DFT results

When platinum substitution for titanium at the TiSi(010)/Si(110) interface (1.59×10¹⁴/cm²) is calculated with HSE06 (remark: another sort of site lies lower; a nearly equal site gives another shift; an idealized interface; the same calculation in r2SCAN failed its lab check), the electron barrier height is 0.41 eV and the Φ_Bp is 0.74 eV.

We ran a dielectric-dependent hybrid with spin–orbit coupling on the KNbO₃/Ba₀.₅Pb₀.₅TiO₃ interface on KTaO₃(001) and found that its VBM of KNbO₃ relative to Ba₀.₅Pb₀.₅TiO₃ is -0.673 eV, its calculated energy gap of KNbO₃ is 2.902 eV and its calculated energy gap of Ba₀.₅Pb₀.₅TiO₃ is 2.585 eV.

When an I23 Bi₁₂GeO₂₀(110)/P-4m2 AlInAs₂(112) [zincblende (110)] junction is calculated with r2SCAN+rVV10 with HSE06 band edges, the VBM of Bi₁₂GeO₂₀ relative to AlInAs₂ is -2.17 eV.

When the Pnma Ru₄Si₃(001)/P-3m1 Pr₂O₂S(01-11) interface is calculated with r2SCAN+rVV10 with HSE06 band edges (remark: this method failed a lab check: a barrier's change between two metals on one substrate; 4f levels left out), the Schottky barrier to the conduction band is 1.43 eV and the Schottky barrier to the valence band is 2.45 eV.

We ran r2SCAN with HSE06 band edges on the VN/ZnO(10-10) interface (remark: this method failed its lab check) and found that its Schottky barrier to the conduction band is 0.02 eV and its Schottky barrier to the valence band is 2.48 eV.

We ran r2SCAN+rVV10 on Cmcm HfGe2(010) on Pnma Cs2S(100) and found that its minimum interfacial distance is 3.87 Å and its dipole potential step across the interface is 1.93 eV.

When Pm-3m ZrIr₃(100) on Pnma CaZrO₃(010) is calculated with r2SCAN+rVV10 (remark: this method failed a lab check: work of separation), the interface separation energy is 2.80 J/m2.

We ran r2SCAN+rVV10 on Mo(110) bonded to M′-fergusonite-type YTaO₄(−111) and found that its interfacial spacing d is 1.41 Å.